Calculations on AgCdInS3 (silver cadmium indium sulfide) (Cm, No. 8) with PET-OMat-S (machine-learned potential) yield an enthalpy of formation of -0.50 eV atom⁻¹.
Calculations on ordered ZnSe0.5Te0.5 (I-42d, No. 122) with r²SCAN+rVV10 yield an enthalpy of formation of -0.66 eV atom⁻¹.
With DFT (PBEsol), we obtain for Ag2Te2S (C2/m) an enthalpy of formation of 0.02 eV atom⁻¹.
With DFT-LDA, we obtain for SrCa3Au8Al4 (Imm2) (remark: doubtful: it includes the strain energy of another functional's geometry) an enthalpy of formation of -0.67 eV atom⁻¹.
Calculations on MoNa3O3F3 (R3, No. 146) with HSE06 hybrid DFT yield an enthalpy of formation of -2.50 eV atom⁻¹.
With DFT (PBEsol), we obtain for Zr3In2Al intermetallic (P4/mmm, No. 123) an enthalpy of formation of -0.42 eV atom⁻¹.
Calculations on FeMn2CoNi8 intermetallic (P-31m, No. 162) with r2SCAN meta-GGA yield an enthalpy of formation of -0.05 eV atom⁻¹.
Calculations on BiSnSrBaO6 (F-43m, No. 216) with OFR2 yield an enthalpy of formation of -2.06 eV atom⁻¹.
With DFT (PBEsol), we obtain for Ga4Al3In3P4Sb6 (Cm) an enthalpy of formation of -0.16 eV atom⁻¹.
Calculations on BaGa2Ge2 (Cmcm) with HSE06 hybrid DFT (remark: doubtful: it includes the strain energy of another functional's geometry) yield an enthalpy of formation of -0.43 eV atom⁻¹.
With TM, we obtain for HgSiO3 (R-3c, No. 167) an enthalpy of formation of -1.64 eV atom⁻¹.
Calculations on MgVGe (magnesium vanadium germanide) (P4/nmm, No. 129) with AM05 (remark: doubtful: it includes the strain energy of another functional's geometry) yield an enthalpy of formation of -0.25 eV atom⁻¹.
With PET-MAD-S 1.6 (machine-learned potential), we obtain for Sc4Hf3TiIr6 intermetallic (Cm, No. 8) an enthalpy of formation of -1.00 eV atom⁻¹.
With PET-MAD-S 1.6 (machine-learned potential), we obtain for Li9BiSb2 (Immm) an enthalpy of formation of -0.70 eV atom⁻¹.
Calculations on 1T-HfS2 with r²SCAN+D3(BJ) yield an enthalpy of formation of -1.90 eV atom⁻¹.
With HSE06 hybrid DFT, we obtain for RhCu3Al6 intermetallic (P3m1, No. 156) (remark: doubtful: it includes the strain energy of another functional's geometry) an enthalpy of formation of -0.47 eV atom⁻¹.
Calculations on W3Se2S3Te (Cm, No. 8) with r²SCAN+D3(BJ) yield an enthalpy of formation of -0.69 eV atom⁻¹.
With r2SCAN meta-GGA, we obtain for Cs4CuAgAs2 (cesium copper silver arsenide) (C2/m, No. 12) an enthalpy of formation of -0.46 eV atom⁻¹.
With BEEF-vdW, we obtain for GaIn6P3Sb4 (Cm, No. 8) (remark: doubtful: it includes the strain energy of another functional's geometry) an enthalpy of formation of -0.10 eV atom⁻¹.
Calculations on Cr4AgZnTe2Se6 (R3m) with HSE06 hybrid DFT (remark: doubtful: it includes the strain energy of another functional's geometry) yield an enthalpy of formation of -0.68 eV atom⁻¹.
With MACE-MPA-0 (machine-learned potential), we obtain for GdCuIn intermetallic (P-62m, No. 189) an enthalpy of formation of -0.41 eV atom⁻¹.
Calculations on ZrSnMoSe6 (P-31c) with r²SCAN+rVV10 (remark: doubtful: it includes the strain energy of another functional's geometry) yield an enthalpy of formation of -0.73 eV atom⁻¹.
With DFT (PBEsol), we obtain for InGa3Al4N6P2 (Cm) an enthalpy of formation of -0.62 eV atom⁻¹.
Calculations on CrCo4 intermetallic (I4/m, No. 87) with DFT (PBEsol) (remark: doubtful) yield an enthalpy of formation of 0.05 eV atom⁻¹.